r2SCAN+rVV10 gives the reaction O-H* + O-GeF3* → (O)2GeF2* + HF (later ligand exchange; following O-H* + GeF4 → O-GeF3* + HF; the grafted Ge is bonded to one O and one OH of the surface) on amorphous SiO2 with a surface OH concentration of 4.1 per nm² (1.45 nm² cell) (remark: one patch of a glass that a learned potential made) a Bader charge of the reacting H atom at the transition state of 0.68 e, a Bader charge of the reacting O atom at the transition state of -1.45 e, a Bader charge of the reacting Ge atom at the transition state of 2.69 e and a Bader charge of the reacting F atom at the transition state of -0.71 e.